Computed values

Q: What does r2SCAN meta-GGA give for the (101) face of Sc5Ni3 (Pnma, orthorhombic)?
A: The r2SCAN molecular adsorption energy of CH4 is -0.21 eV.